Calculated properties

* AlCrTaO<sub>6</sub> (P4<sub>2</sub>nm, #102): r2SCAN+U mean Bader charge on aluminum atoms 2.60 e, mean Bader charge on chromium atoms 2.12 e, mean Bader charge on tantalum atoms 3.07 e, mean Bader charge on oxygen atoms -1.30 e
* BaSrRhGa (R3m): r2SCAN+rVV10 mean Bader charge on barium atoms 0.92 e, mean Bader charge on strontium atoms 0.81 e, mean Bader charge on rhodium atoms -1.45 e, mean Bader charge on gallium atoms -0.28 e
* RbBiP4O12 (C2/c): r2SCAN mean Bader charge on rubidium atoms 0.91 e, mean Bader charge on bismuth atoms 2.26 e, mean Bader charge on phosphorus atoms 3.87 e, mean Bader charge on oxygen atoms -1.56 e
* FrLaHgTe<sub>3</sub> (Cmcm, #63): r2SCAN+rVV10 mean Bader charge on francium atoms 0.79 e, mean Bader charge on lanthanum atoms 1.75 e, mean Bader charge on mercury atoms 0.03 e, mean Bader charge on tellurium atoms -0.86 e
* K<sub>3</sub>Lu<sub>2</sub>As<sub>3</sub> (P2<sub>1</sub>/m, #11): r2SCAN+rVV10 mean Bader charge on potassium atoms 0.78 e, mean Bader charge on lutetium atoms 1.64 e, mean Bader charge on arsenic atoms -1.87 e
* SrBiFeO4 (P21/m): r2SCAN+U mean Bader charge on strontium atoms 1.65 e, mean Bader charge on bismuth atoms 1.79 e, mean Bader charge on iron atoms 1.75 e, mean Bader charge on oxygen atoms -1.30 e
* BaAu<sub>5</sub> (R32, #155): r2SCAN mean Bader charge on barium atoms 1.38 e, mean Bader charge on gold atoms -0.28 e
* ScPd2InGa2 (P-3m1): r2SCAN mean Bader charge on scandium atoms 1.54 e, mean Bader charge on palladium atoms -0.98 e, mean Bader charge on indium atoms 0.36 e, mean Bader charge on gallium atoms 0.03 e